Computed values

Crystal  Space group  Theory  Calculated electronic band gap [eV]
C₆F₈O₄  P-1, no. 2  rVV10  2.96